| Formula | Space group | Case | Functional | Remark | Result |
|---|---|---|---|---|---|
| rutile TiO2 | P42/mnm | Al on Ti's site next to a vacancy of O, charge +2, spin 1/2, about C1 symmetry, nucleus: Ti with 6 O at 1.87 to 2.18 Å, 2.18 Å from the atom with the most spin | DD-PBE0 on HSE06 geometries | - | isotropic hyperfine parameter a for ⁴⁷Ti 2.41 MHz; ⁴⁷Ti anisotropic hyperfine coupling b (A∥ = a + 2b) -0.14 MHz; quadrupole coupling constant eQV_zz/h for titanium-47 -23.7 MHz; spin-up minus spin-down electron count in the atom's Voronoi cell -0.018 electrons |
| β-Si₃N₄ | P6₃/m, no. 176 | Ti in an interstitial position, charge +1, spin 3/2, about S6 symmetry, nucleus: Ti with 6 N at 2.43 Å, part of the defect and with the most spin | DD-PBE0 on HSE06 geometries | transition-metal guests' couplings missed their lab check; much of the isotropic part may be the PAW potential's error; the orbital term is left out, and may be large | isotropic hyperfine parameter a for ⁴⁷Ti 6.78 MHz |